DFT results

## Tm3ScNi8Sn4 [P-6m2, no. 187]
r²SCAN, at 300 K with vibrations results
equilibrium volume at 300 K (r2SCAN + phonons): 16.83 Å^3/atom